PtSiCSn in No. 156 (12 GPa) was studied in DFT-LDA, where its density of states within about 0.2 eV of the Fermi level equals 0.280 states/eV per atom.
PdNiGeSi in No. 31 ((001) plane strained biaxially by +4.5%, remaining dimensions unchanged) was studied in GGA-PBE, where its density of states within about 0.2 eV of the Fermi level equals 0.312 states/eV per atom, its energy relative to the unstrained cell equals 50.63 meV/atom and its mean in-plane stress, positive in tension equals 11.05 GPa.
HfNb3Si4 in Pmmm was studied in GGA-PBEsol, where its density of states within about 0.2 eV of the Fermi level equals 0.481 states/eV per atom.
La2AgPbSi2 in Imm2 was studied in GGA-PBEsol, where its density of states within about 0.2 eV of the Fermi level equals 0.514 states/eV per atom.
Within GGA-PBEsol, BaCaNb$_{2}$O$_{6}$ in No. 123 (-1.5% equibiaxial strain in (110)) is found to have a density of states within about 0.2 eV of the Fermi level of 0.236 states/eV per atom, an energy relative to the unstrained cell of 5.811 meV/atom and a mean in-plane stress, positive in tension of -4.710 GPa.
A free-standing 2D crystal of ordered ReS1.5Se0.5 was studied in GGA-PBE, where its density of states within about 0.2 eV of the Fermi level equals 0.283 states/eV per atom.
Rb$_{2}$Sn$_{2}$O$_{5}$ in No. 123 was studied in GGA-PBE, where its density of states within about 0.2 eV of the Fermi level equals 0.083 states/eV per atom, its shear modulus (Hill average) equals 33.41 GPa, its Young's modulus (Hill average) equals 85.75 GPa, its elastic constant C11 equals 121.0 GPa, its elastic constant C12 equals 92.25 GPa and its elastic constant C13 equals 27.68 GPa.
TaNbHfN$_{3}$ in No. 38 was studied in WC, where its density of states within about 0.2 eV of the Fermi level equals 0.422 states/eV per atom.